Formula	Symmetry	Theory	Result
CdZn4Se5	R3m	DFT (r2SCAN)	gap slope with pressure 45.2 meV/GPa; calculated gap slope with log volume -2.77 eV; calculated least direct gap slope with log volume -2.77 eV; hydrostatic bulk modulus 61.4 GPa
Ir4InSn6	I-42m, no. 121	DFT (r2SCAN)	electrons per atom (filled shells, Ir 5d) 8.2; band centre from the Fermi level (filled shells, Ir 5d) -3.37 eV; electrons per atom (filled shells, In 5s) 1.3; band centre from the Fermi level (filled shells, In 5s) -5.14 eV; electrons per atom (filled shells, In 5p) 1.8; band centre from the Fermi level (filled shells, In 5p) -4.35 eV
Zr2RuGa3	P6_3/mmc, no. 194	DFT (r2SCAN)	plasma frequency 2.40 eV; rms Fermi velocity 2.59 ×10⁵ m/s; resistivity times mean free path 25.5 ×10⁻¹⁶ Ω m²; lowest plasma frequency 1.91 eV; highest plasma frequency 3.14 eV; resistivity times mean free path along best axis 18.0 ×10⁻¹⁶ Ω m²
TlGeS2	Pnma, no. 62	r2SCAN+rVV10	shear modulus 12.0 GPa; Young's modulus 30.7 GPa; Poisson ratio 0.29; density 5.58 g/cm³; hydrostatic bulk modulus 22.8 GPa; universal anisotropy index 1.5
WMo2Te4Se2	P3m1	r2SCAN+rVV10	density 7.83 g/cm³
HgGe(PO4)2	C2/m, no. 12	DFT (r2SCAN)	mean Bader basin volume (Hg) 21.4 Å³; mean Bader basin volume (Ge) 5.7 Å³; mean Bader basin volume (P) 2.8 Å³; mean Bader basin volume (O) 14.3 Å³
PbHS	P2_1/c, no. 14	r2SCAN+rVV10 shifted to the HSE06 gap	calculated onset above band gap 0.03 eV; onset of direct absorption at 10 per μm 2.81 eV; direct absorption at 589 nm 0.00 per μm; efficiency of an ideal solar cell 0.5 μm thick by direct absorption 13.8 %
MnNiPtZn	I-4m2	DFT (r2SCAN)	net magnetic moment 0.00 μB per atom